{"compound": "O vacancy with added Cl near the amorphous Al2O3/amorphous In3GaZn2O8 interface", "system": "0.4 Å into the a-In3GaZn2O8 from interface 1", "method": "hybrid DFT (HSE06)", "remark": "one site in one model; a lower structure may be missing; not checked against measurements", "dissociation energy for release of a free Cl atom, E_F = E_VBM of a-In3GaZn2O8 [eV]": 0.35, "E_bind of Cl (isolated-atom reference, positive = stable against loss of the atom), E_F at mid-gap of amorphous In3GaZn2O8 [eV]": 1.49, "chlorine binding energy (positive when bound, relative to the free atom) for E_F at the bottom of the conduction band of amorphous In3GaZn2O8 [eV]": 2.62}